Simulation summary

Rh8Hf2CsSb2 (space group P4/mmm) by r2SCAN → ρ 10.01 g/cm^3, formation energy ΔEcp relative to the most competing phases 37 meV atom⁻¹, E_coh 5.44 eV per atom, N(EF) 0.64 per eV per atom
Ni2Cu6O7 (space group Fm-3m) by r2SCAN → formation enthalpy -0.66 eV per atom
zinc-blende ZnPo by r²SCAN+rVV10 → ρ 7.33 g/cm^3, formation energy ΔEcp relative to the most competing phases -260 meV atom⁻¹, E_coh 2.34 eV per atom; vs measured: density = 7.2 g/cm³ (sphalerite)
ordered NiGe0.125Si0.875 (space group P-1), (01-1) face, non-spin-polarized by r2SCAN → work function φ 4.67 eV
BeP2N4 (space group R-3) by r²SCAN+rVV10 → magnetic moment per atom 0.00 μB per atom
ZnNi2Sc3 (space group Fd-3m) by r2SCAN → shear modulus 36 GPa, E-modulus 97 GPa
Bi2Se3 (space group P321) by vdW-DF3-opt2 → formation enthalpy -0.36 eV per atom; vs measured: Bi2Se3 (R-3m): formation enthalpy = -145.5 kJ/mol (298.15 K, selected average of experimental determinations)
MgKB3O6 (space group C222_1) by r2SCAN → formation enthalpy -2.56 eV per atom
V2SnBr6 (space group P-31c) by r²SCAN+rVV10, for its lowest face → surface formation energy per unit area 0.22 J m-2, ionization potential of the surface 4.90 eV
Ga2Ta6Ge9As (space group C2), (10-1) face by r2SCAN → surface energy σ 1.52 J m-2
lanthanum tantalate (space group I4_1/amd) by r2SCAN → calculated band gap Eg 5.04 eV
Al11Ga4Li5O10N10 (space group Pmc2_1) by r2SCAN → self-trapping energy for holes 0.01 eV, depth of the in-gap state of the self-trapped hole 0.78 eV